1. Pt2Si (I4/mmm), at 4 GPa: DFT-PBEsol density of states N(E) averaged over approximately E_F ± 0.2 eV 0.249 states/eV per atom, mean magnitude of the group velocity on the Fermi surface 10.48 10⁵ m/s, Drude plasma energy ħω_p averaged over directions 7.269 eV, Drude plasma frequency for light polarized in the basal plane 6.075 eV, c-axis Drude plasma frequency 9.205 eV, direction-averaged ρλ 10.75 10⁻¹⁶ Ω m²